First-principles data

The (010) surface of EuH2 (space group #62) (7.3 Å thin film) was studied in DFT-HSE06, where its highest spin moment of any atom equals 6.727 Bohr magnetons.

The (11-20) surface of Rh7Ir2 (space group #162) (4.6 Å thin film) was studied in DFT-r2SCAN, where its surface energy σ equals 2.7 J m⁻².

Within DFT-r2SCAN, substitutional Ag on the Zn site (Ag_Zn) in AlZn2Sr4Si5 (space group #187) (sublattice concentration 1/6) (remark: doubtful: the cells may differ in a second way, such as a distortion that only some of them made, so their differences needn't come from the stated change) is found to have a substitutional energy of 0.4 eV.

Within TM, the (010) surface of Au5PdCa6 (space group #65) (15.1 Å thin film) (remark: doubtful: it includes the strain energy of another functional's geometry) is found to have a surface energy σ of 0.8 J m⁻².

Cd2MgSSe2 (space group #36) was studied in DFT-HSE06, where its calculated largest eigenvalue gap in the neighborhood of the Fermi level equals 2.407 eV and its calculated E_gap (HOMO-LUMO) equals 2.407 eV.

Within DFT-r2SCAN, AlHg2AgS4 (space group #121) is found to have a calculated largest eigenvalue gap in the neighborhood of the Fermi level of 0.871 eV and a calculated E_gap (HOMO-LUMO) of 0.871 eV.

Within DFT-PBEsol, substitutional C on the N site (C_N) in AgH3NBr (space group #11) (sublattice concentration 1/12) is found to have a net spin magnetisation per cell of 1 Bohr magnetons and a highest spin moment of any atom of 0.159 Bohr magnetons.

Hg3Zn3Se4Te2 (space group #8) was studied in Stillinger-Weber (force field), where its average volume per atom equals 27 Å3/atom.